Calculated properties

## bare Ir(100) following chlorine adsorption, 6.8 × 10¹⁴ cm⁻² Cl added, removal of one surface atom as Ir(g), 1.18 nm² cell
r²SCAN+rVV10 results
remark: not checked against measurements; an upper bound
energy of removal at the most favourable site found, using surface ligands where any are needed: 8.03 eV

## amorphous InGaZnO4 slab bearing 6.9 OH per square nanometer of surface, band of the Al-O stretch of O bonded to Al, Ga and Zn (mixed with the skeletal bend at Ga bonded to five O; one mode per cell) at the reacting site before the step O-AlMe(OiPr)* + H2O → O-Al(OH)(OiPr)* + CH4 (earlier: AlMe2(OiPr) monomer binds at O-H and loses Me as CH4), 1.2 nm² cell
PBEsol results
remark: not checked against measurements; one small patch, and a learned potential made the glass
absolute IR intensity A per cell (E-field perpendicular to the surface): 95 km/mol

## gaseous Zr(SiMe3)(OMe)3, name: trimethoxo(trimethylsilyl)zirconium
B2GP-PLYP-D3(BJ)//ωB97X-D3(BJ) results
remark: not checked against measurements; the ion is at best metastable; a dipole-bound anion wouldn't show in this basis
EA_adiab: -0.19 eV

## beta-N4Si3, nitrogen monovacancy adjacent to an aluminum atom occupying a silicon lattice site, charge -1, Cs symmetry, atom: the defect's Al, with 3 N as neighbours
r2SCAN results
ωE (stiffest axis, all other atoms clamped): 477 cm^-1
ν̃_E (intermediate-stiffness axis, all other atoms fixed): 413 cm^-1
Einstein-oscillator wavenumber ν̃_E for one atom vibrating along its axis of smallest force constant in an otherwise rigid lattice: 347 cm^-1

## antiferrodistortive O3SrTi, cobalt atom occupying a titanium lattice site, charge +1, spin 1, about C1 symmetry, nucleus: Co with 6 O at 1.75 to 1.99 Å, part of the defect and with the most spin
DD-PBE0 on HSE06 geometries results
remark: not checked against measurements; a lower, rearranged state exists; some of the distortion may be the host's own
quadrupolar coupling constant CQ of ⁵⁹Co: 72.5 MHz

## monoclinic HfO2 (space group P21/c), F on O's site next to Lu on Hf's site, charge -1, spin 1/2, on the O site with 3 Hf at a mean 2.08 Å, about C1 symmetry, nucleus: Hf with 6 O at 2.07 to 2.28 Å and 1 F at 2.16 Å, with the most spin
DD-PBE0 on HSE06 geometries results
remark: hardly checked against measurements for such a metal; the orbital term is left out, and may be large; the isotropic part lacks core polarization
isotropic hyperfine coupling constant of ¹⁷⁷Hf: -9.07 MHz
¹⁷⁷Hf dipolar HFC A_dip (A∥ = A_iso + 2A_dip): 7.47 MHz

## amorphous In-Ga-Zn-O (In:Ga:Zn = 1:1:4), Zn atom (bonded to 5 O; to 4 O without the defect; 2.53 Å from the defect) at interstitial H (charge -1; as H on metal; nearest metals Zn at 1.9 Å, In at 1.9 Å, Zn at 2.2 Å, Zn at 2.5 Å and Zn at 3.2 Å)
r2SCAN results
remark: such values missed their lab check; a learned potential made the glass; usually not the lowest form at this charge; includes a lasting rearrangement of the glass
C_Q (e²qQ/h) of ⁶⁷Zn: -29.1 MHz
electric field gradient asymmetry parameter: 0.66

## As-doped 2H-MoS2 (P63/mmc) with 1.56% of S sites substituted (5.8×10²⁰ cm⁻³), bulk layered crystal, periodic array of neutral dopants, at the undoped r2SCAN+rVV10 lattice, no spin-orbit coupling
r²SCAN on r²SCAN+rVV10 geometries results
remark: not checked against measurements
Fermi level position below the valence band maximum of the undoped host at the same hole concentration with a jellium background: 0.320 eV

## bare Mo(110), band of the up-and-down vibration of H bonded to three Mo (mixed with the in-plane vibration of H bonded to three Mo; one mode per cell) at the reacting site before the step NMe2* + H* → HNMe2 (earlier: HNMe2 dissociates at a bond to H), 1.1 nm² cell
PBEsol results
remark: not checked against measurements
absolute IR intensity A per cell (E-field perpendicular to the surface): 0.6 km/mol

## CH2C(O)CHC on Al-terminated Ni2Al3(10-11)
rev-vdW-DF2 results
closest C(ads)–Al(surf) contact: 2.06 Å
closest O(ads)–Al(surf) contact: 1.95 Å
maximum C–C bond distance in the adsorbate: 1.50 Å
C-H bond length of the adsorbed species: 1.10 Å
C-O bond length of the adsorbed species: 1.37 Å

## amorphous SiO2 slab bearing 4.1 OH per square nanometer of surface, band of the scissor of CH2 bonded to C and N (mixed with the antisymmetric deformation of CH3 bonded to C; one mode per cell) at the reacting site after the step O-H* + SiMe3(NEt2) → O-SiMe2(NEt2)* + CH4, 1.5 nm² cell
PBEsol results
remark: not checked against measurements; one small patch, and a learned potential made the glass; the product may have lower forms; rough, from few k-points
infrared intensity per cell, sum of the two in-plane polarizations: 10 km/mol

## cubic diamond (C), vacancy adjacent to beryllium on a lattice site, charge -1, spin 1/2, about Cs symmetry, nucleus: C with 4 C at 1.51 to 1.55 Å, 1.51 Å from the atom with the most spin
HSE06 results
smallest-magnitude principal value of the ¹³C hyperfine tensor: -15.9 MHz
principal ¹³C hyperfine coupling constant of intermediate magnitude: -18.7 MHz
¹³C hyperfine principal value Azz (largest in magnitude): -19.5 MHz
core contribution to A_iso(¹³C): 2.13 MHz

## gaseous ZnMe(hfac), name: (hexafluoroacetylacetonato)(methyl)zinc
G0W0@ωB97X-D3(BJ)//ωB97X-D3(BJ) results
vertical ionization energy from occupied level 1 (counted from the HOMO, degenerate levels as one): 10.2 eV

## bare Co(0001), ordered monolayer of the phosphonic acid C10H6F17O3P (R-PO(OH)2 → RPO3* + H2, R = 1H,1H,2H,2H-perfluorodecyl), 2.72 molecules per nm², 1 per cell
optB88-vdW on rev-vdW-DF2 geometries results
remark: not checked against measurements; noisy by about 0.05 eV
φ (uncoated substrate): 5.23 eV

## GaN(0001) surface with 3/4 ML NH2 and 1/4 ML NH3 atop Ga, after substitution of Br for 5.7 NH2 per nm², 1.05 nm² cell
r²SCAN+rVV10 results
remark: a rebuilt layer, which a real surface needn't reach; the polar slab has an unscreened field
avg. Bader partial charge, added Br on 1 Ga: -0.57 e
d(Br-Ga), mean for added Br bonded to 1 Ga: 2.357 Å

## tetragonal rutile O2Sn, nickel atom occupying a tin lattice site, charge -2, spin 1, about D2h symmetry, nucleus: Ni with 6 O at 2.08 to 2.09 Å, part of the defect and with the most spin
HSE06 results
remark: not checked against measurements
nuclear quadrupole coupling constant e²qQ/h of ⁶¹Ni: -3.95 MHz
asymmetry parameter η: 0.80

## amorphous In-Ga-Zn oxide (In:Ga:Zn = 5:1:6), Zn atom (bonded to 4 O; 3.61 Å from the defect) at interstitial H (charge -1; as H on metal; nearest metals Zn at 1.7 Å, In at 1.9 Å, Zn at 2.2 Å, Zn at 3.3 Å and In at 3.5 Å)
LAK on r²SCAN geometries results
remark: such values missed their lab check; a learned potential made the glass; usually not the lowest form at this charge
C_Q (e²qQ/h) of ⁶⁷Zn: 21.3 MHz

## the gas-phase ligand exchange SiHCl2CH3 + Al(CH3)3 → SiCl2(CH3)2 + AlH(CH3)2
ωB97X-D3(BJ) results
reaction entropy change ΔS at 298 K and a pressure of 1 bar: -6.5 J/(mol K)
zero-point energy correction to the reaction enthalpy: -0.9 kJ/mol

## Sb2Te3, primary knock-on tellurium atom, tetradymite structure, bonded to 6 Sb, 140-atom cell at 0 K, at r2SCAN+rVV10's lattice, kicked along [0.66 -1 0.34 -0.02], 48° from pointing at a bonded neighbour, on a line that passes 0.9 Å from the Te atom 4.2 Å ahead, one trajectory after a recoil of 15.7 eV
r²SCAN molecular dynamics results
ΔE_pot at 77.6 fs (relative to the pristine crystal): 6.49 eV
ΔE_pot at 120.57 fs (relative to the pristine crystal): 9.54 eV
ΔE_pot at 178.52 fs (relative to the pristine crystal): 10.28 eV
ΔE_pot at 261.02 fs (relative to the pristine crystal): 11.87 eV
ΔE_pot at 396.02 fs (relative to the pristine crystal): 9.17 eV
ΔE_pot at 591.02 fs (relative to the pristine crystal): 8.77 eV

## Na_1 on monolayer WS2
r²SCAN+rVV10 results
remark: this method missed its lab check on barriers
Ea for hopping along the fast-diffusion direction: 0.078 eV

## Li+P co-substituted rocksalt GaN (cation-site fractions: 12.5% Li, 12.5% P), stress-free, one quasi-random Ga36Li6P6N48 cell
HSE06 on r²SCAN+rVV10 geometries results
remark: not checked against measurements
valence-band maximum relative to that of the wurtzite phase, aligned at the anions: -0.57 eV
CBO with respect to the wurtzite phase (anion-aligned, positive if higher than in wurtzite): -0.64 eV

## amorphous indium-zinc oxide (2:1 In:Zn), O atom (neighbours In at 2.04 Å (which has 5 O), In at 2.16 Å (5 O), In at 2.17 Å (5 O)), defect-free, quenched sample 7, 1 eV broadening, energy scale calibrated to ZnO's measured peak
LAK with a full core hole on r²SCAN geometries results
remark: not checked against measurements; a learned potential made the glass
O K-edge XAS peak cross-section (1st of 3 peaks): 1.08 Mb
O K-edge absorption cross section at the 2nd of 3 peaks: 0.91 Mb
O K-edge absorption cross section at the 3rd of 3 peaks: 0.39 Mb

## amorphous-phase Al3V, melt-quenched, begun with parallel moments, atoms at rest
r²SCAN + Kubo-Greenwood on PBEsol geometries results
remark: the same calculation in PBEsol missed its lab check on glasses; some moments ended antiparallel, which may not be the lowest order; this functional tends to overestimate metals' moments; a learned potential made the glass
residual resistivity of the spin channel parallel to the starting moments: 390 uOhm cm
spin-channel residual resistivity, antiparallel to the starting moments: 340 uOhm cm

## SiGe (space group F-43m) doped with 7.3×10²⁰ cm⁻³ S occupying 3.12% of the Ge sublattice, ordered alloy, periodic array of neutral dopants, at the undoped r2SCAN lattice, site symmetry -43m, no spin-orbit coupling
HSE06 on r²SCAN geometries results
remark: not checked against measurements; another form is close in energy, and other methods may prefer it; its carriers are neither clearly free nor bound
calculated energy gap between the highest occupied and lowest unoccupied bands of the doped cell on the k-point mesh: 0.044 eV